DFT results

compound  space group  system  method  result
tetragonal HfZrCo2Pt2Zn2  P-4m2, No. 115  -  PBEsol  D(E) averaged from about 0.2 eV below to about 0.2 eV above E_F 0.448 states/eV per atom; spin polarisation near the Fermi level 27.08 %; largest atomic spin magnetic moment 0.942 μ_B
hexagonal Nb2AlN  P63/mmc, No. 194  +2.4% biaxial strain in the (10-10) plane  PBEsol+D3(BJ)-ATM  D(E) averaged from about 0.2 eV below to about 0.2 eV above E_F 0.298 states/eV per atom
tetragonal NbMnPd6  P4/mmm, No. 123  at 10 GPa  AM05  D(E) averaged from about 0.2 eV below to about 0.2 eV above E_F 0.336 states/eV per atom; spin polarisation near the Fermi level 31.32 %; largest atomic spin magnetic moment 3.879 μ_B
A15 V3Ge  Pm-3n, No. 223  +1.5% uniaxial strain along [110]  BLYP  D(E) averaged from about 0.2 eV below to about 0.2 eV above E_F 1.562 states/eV per atom
orthorhombic HfRh6Au2  Immm, No. 71  -  SOGGA  D(E) averaged from about 0.2 eV below to about 0.2 eV above E_F 1.195 states/eV per atom
tetragonal CoAu5  P4/mmm, No. 123  -0.75% biaxial strain in the (001) plane  PBEsol  D(E) averaged from about 0.2 eV below to about 0.2 eV above E_F 0.716 states/eV per atom; spin polarisation near the Fermi level -64.56 %; largest atomic spin magnetic moment 1.791 μ_B; spin-orbit-induced magnetic anisotropy energy (positive for an easy axis) 0.056 meV per atom; magnetocrystalline anisotropy constant K (K > 0 for an easy axis) 0.562 MJ/m³; orbital contribution to the magnetic moment of the most magnetic element 0.060 μ_B
rhombohedral Ta5Ga2C3  R-3m, No. 166  -  PBEsol  D(E) averaged from about 0.2 eV below to about 0.2 eV above E_F 0.234 states/eV per atom
cubic W3Pt  Pm-3n, No. 223  on the lattice of Nb3Pt  LDA  D(E) averaged from about 0.2 eV below to about 0.2 eV above E_F 1.035 states/eV per atom
Y2Ni4AlGe3  P-4m2  -  vdW-DF-cx  D(E) averaged from about 0.2 eV below to about 0.2 eV above E_F 0.615 states/eV per atom
CdOsBr6  R-3  -  mBEEF  D(E) averaged from about 0.2 eV below to about 0.2 eV above E_F 1.005 states/eV per atom
rhombohedral LaYSbBi  R3m, No. 160  -  HSE06  D(E) averaged from about 0.2 eV below to about 0.2 eV above E_F 0.097 states/eV per atom; Hill-averaged shear modulus G_H 33.74 GPa; aggregate Young's modulus Y (VRH) 84.56 GPa; c11 100.2 GPa; c12 29.66 GPa; c13 41.82 GPa
tetragonal WGe2 (tungsten digermanide)  I4/mmm, No. 139  +1.2% biaxial strain in the (110) plane  optB88-vdW  D(E) averaged from about 0.2 eV below to about 0.2 eV above E_F 0.348 states/eV per atom; mean carrier speed at the Fermi energy 4.516 10⁵ m/s; E_strain 5.206 meV per atom; average in-plane stress (tensile positive) 4.048 GPa